Calculated properties

Compound & Case & Method & Remark & Core-level Hf 4f7/2 binding energy (from the vacuum level of the adsorbate-free surface, calibrated to one measured line) [eV] \\
\hline
pristine (001) facet of m-HfO₂ & surface Hf atom (bonded to 6 O, and to Co of the adsorbate; 1.1 Å below the adsorbate-free surface's top heavy atom) beside intact adsorbed CoCp(CO)2, coverage 0.95 per nm² & PBEsol ΔSCF on r2SCAN+rVV10 geometries & its lab check passed, but had no case like this; the surface is metastable, as it has a lower form; its calibration, in a metal, may not carry over; a bond of the surface opens; less sure, as electrons probably drifted into a level that the hole pulls down; less sure for a transition metal in a compound & 21.55 \\